Calculated properties

| Crystal | Symmetry | Case | Method | Remark | Result |
|---|---|---|---|---|---|
| NaAsTe$_{2}$ | P4/mbm, #127 | at 4.5 GPa | SCAN | - | DOS within ~0.2 eV of E$_{F}$ 0.510 states/eV per atom |
| tetragonal CeGa₂Pd₂ | P4/nmm, No. 129 | -0.75% biaxial strain in the (110) plane | GGA-PBEsol | doubtful: the average over energy may be far from the value at the Fermi level itself, and can even change the other way | DOS within ~0.2 eV of E$_{F}$ 1.599 states/eV per atom |
| ordered W$_{0.25}$Mo$_{0.75}$C | Pmm2, #25 | +0.8% biaxial strain in the (001) plane | GGA-PBE | - | DOS within ~0.2 eV of E$_{F}$ 0.205 states/eV per atom; total energy per atom referenced to zero strain 3.228 meV/atom; avg. in-plane stress (+ = tension) 6.198 GPa |
| Fe-Pt-Co compound Fe$_{3}$Pt$_{2}$Co$_{3}$ | P-4m2, #115 | +1% biaxial strain in the (001) plane, other dimensions held | GGA-PBEsol | - | DOS within ~0.2 eV of E$_{F}$ 1.010 states/eV per atom; spin polarization near the Fermi level -62.05 %; highest spin moment of any atom 2.752 Bohr magnetons |